Computed values

We ran r²SCAN on I trapped at a vacancy of N in TiN (Fm-3m) (I next to 6 Ti and 12 N) and found that its shortest iodine-titanium distance is 2.47 Å, its shortest iodine-nitrogen distance is 3.02 Å and its I offset from the closest perfect-lattice N position (a vacancy) is 0.00 Å.